PBEsol gives a (11$\bar{2}$0)-oriented Cu$_{3}$NiSr$_{2}$Si$_{2}$ surface in P3m1 (10.2 Å film) a surface energy of 1.20 J/m2.